Calculated properties

In$_2$Ga$_4$Te$_3$S$_3$, Bi substitutional on Te (next to 3 Ga) in a sheet, 1 in 9 | TASK (remark: doubtful) | E$_{vac}$ − E$_F$: 5.5 eV
Co2GaGe [Fm-3m], (110) surface, 6.1 Å film | HSE06 (remark: doubtful) | E$_{vac}$ − E$_F$: 4.3 eV
MgY$_2$Cu$_2$ (100) [P4/mbm, #127], 7.6 Å film | LDA | E$_{vac}$ − E$_F$: 2.9 eV
Hf$_2$TiMoN$_2$ (010) [Amm2, #38], 14.9 Å film | LDA | E$_{vac}$ − E$_F$: 4.0 eV
Ni2CuIn [I4/mmm], (100) surface, 7.7 Å film | PBEsol | E$_{vac}$ − E$_F$: 4.6 eV
CaMn$_2$Sb$_2$ (11$\bar{2}$0) [P$\bar{3}$m1, #164], 6.3 Å film | LDA (remark: not the ground state) | E$_{vac}$ − E$_F$: 3.8 eV
Nb2AsP [Imm2], (010) surface, 10.2 Å film | PBEsol | E$_{vac}$ − E$_F$: 4.7 eV
Ir$_4$Co$_5$, (110)-oriented film, about 11 Å thick ({100} on the underlying cubic axes), with Ni for the outermost Co | r²SCAN (remark: doubtful) | E$_{vac}$ − E$_F$: 5.1 eV
Ba$_3$Al$_2$Sn$_2$, (100)-oriented film, about 11 Å thick | r²SCAN | E$_{vac}$ − E$_F$: 3.2 eV
BaSrZnAl (11$\bar{2}$0) [R3m, #160], 4.5 Å film | HSE12 | E$_{vac}$ − E$_F$: 2.5 eV
HfZr$_2$Co$_3$ (10$\bar{1}$0) [P$\bar{3}$m1, #164], 11.5 Å film | r²SCAN (remark: doubtful) | E$_{vac}$ − E$_F$: 3.6 eV
Ti$_2$Ni (100) [I4/mcm, #140], 11.9 Å film | BEEF-vdW | E$_{vac}$ − E$_F$: 3.5 eV
PdZn$_3$ (100) [I4/mmm, #139], 5.5 Å film | HSE06 | E$_{vac}$ − E$_F$: 4.3 eV
SrIrZn$_2$ (10$\bar{1}$0) [P6$_3$/mmc, #194], 7.4 Å film | PBEsol (remark: doubtful) | E$_{vac}$ − E$_F$: 3.5 eV
Pt3AuZn2 [P4/mmm], (110) surface, 10.1 Å film | r²SCAN+SOC | E$_{vac}$ − E$_F$: 5.0 eV
ordered ZrSe$_{0.5}$Te$_{1.5}$ [P$\bar{3}$m1, #164], ultrathin sheet, 3 layers | rVV10 | E$_{vac}$ − E$_F$: 5.1 eV
RuZn2Si [P63/mmc], (10-10) surface, 3.4 Å film | PBEsol | E$_{vac}$ − E$_F$: 3.9 eV
Ni$_3$AgSn$_3$ (010) [Cm, #8], 6.1 Å film | HSE06 | E$_{vac}$ − E$_F$: 4.4 eV
MoFe$_4$ (100) [I4/m, #87], 9.6 Å film | r²SCAN (remark: doubtful) | E$_{vac}$ − E$_F$: 4.4 eV
ScHfAu4 [P4/mmm], (110) surface, 7.5 Å film | PBEsol | E$_{vac}$ − E$_F$: 4.5 eV
GaAlBAs$_3$ (100) [Imm2, #44], 5.6 Å film | r²SCAN+D3(BJ) (remark: doubtful) | E$_{vac}$ − E$_F$: 5.1 eV
MoPt$_5$, (010)-oriented film, about 12 Å thick, with Ir for the outermost Pt | v2-sregTM | E$_{vac}$ − E$_F$: 5.2 eV
Rh$_2$In$_2$Sn (100) [P4/mbm, #127], 10.6 Å film | r²SCAN+SOC | E$_{vac}$ − E$_F$: 4.5 eV
Y$_8$C$_4$Bi (110) [C2/m, #12], 10.4 Å film | r²SCAN+D3(BJ)-ATM+SOC | E$_{vac}$ − E$_F$: 2.7 eV
LaSc2Al3 [P4/mmm], (110) surface, 7.3 Å film | PBEsol | E$_{vac}$ − E$_F$: 3.6 eV
Ca$_2$Zn$_3$Al (10$\bar{1}$0) [P6$_3$/mmc, #194], 14.5 Å film | TM | E$_{vac}$ − E$_F$: 2.9 eV
MoMn2Al, (110) film, about 8 Å thick, with Sn for the outermost Al | PBEsol | E$_{vac}$ − E$_F$: 4.4 eV
La$_2$CuSi (11$\bar{2}$0) [R3m, #160], 8.4 Å film | PBEsol | E$_{vac}$ − E$_F$: 3.1 eV
IrNi$_4$Zn$_5$ (110) [P4/mmm, #123], 4.1 Å film | LDA | E$_{vac}$ − E$_F$: 4.6 eV
vanadium digermanide (VGe$_2$) [I4/mmm, #139], (100) slab, 9.7 Å film | HSE06 | E$_{vac}$ − E$_F$: 4.8 eV
TiNb (110) [I4/mmm, #139], 4.9 Å film | PBEsol | E$_{vac}$ − E$_F$: 3.6 eV
In2AlN3 [P-3m1], (11-20) surface, 4.7 Å film | HSE06 | E$_{vac}$ − E$_F$: 4.5 eV